Simulation summary

- MgIrGa (I4mm): r2SCAN (remark: elastically unstable) elastic constant C11 163 GPa, elastic constant C12 168 GPa, elastic constant C13 89.1 GPa, elastic constant C33 133 GPa, elastic constant C44 114 GPa, elastic constant C66 94.6 GPa
- SrWF5 (C2/c): r²SCAN+U elastic constant C44 22.6 GPa, elastic constant C55 47.8 GPa, elastic constant C66 8.1 GPa, elastic constant C15 56.2 GPa, elastic constant C25 -20.5 GPa, elastic constant C35 -21.9 GPa
- La₂S₆ScV (P2₁/c, no. 14): r2SCAN elastic constant C11 103 GPa, elastic constant C12 71.6 GPa, elastic constant C13 54.4 GPa, elastic constant C22 123 GPa, elastic constant C23 58.2 GPa, elastic constant C33 144 GPa
- AuGeS (Pmn2₁, no. 31): r2SCAN elastic constant C44 24.1 GPa, elastic constant C55 21.6 GPa, elastic constant C66 12.3 GPa